DFT results

compound	space group	theory	remark	result
NaMg2Cr2F14	C2/m	r2SCAN+U	-	compression modulus 36 GPa
(001) MnLiCsS2 surface	I-4m2, No. 119	r²SCAN	-	ionization energy 2.1 eV
CuRb2S2	Immm, No. 71	r2SCANh	-	computed minimum vertical gap between the valence and conduction bands 1.38 eV; crystallographic density Dx 3.80 g/cc; E_hull (compound itself excluded from the hull) 85 meV/atom
HfRhAg2O5	P1, No. 1	r²SCAN	the magnetic order is undecided	net spin moment 0.0 μB/atom
ScSr4HO5	I-4, No. 82	r²SCAN	-	formation energy per atom -2.8 eV per atom
Hf2SiN4	Pca21, No. 29	r2SCAN+rVV10	-	computed minimum vertical gap between the valence and conduction bands 2.18 eV
PtTi4N3	P63/mmc	r²SCAN	-	formation energy per atom -1.7 eV per atom
RuSi2O6	P21, No. 4	r²SCAN	-	average volume per atom 12 Å3/atom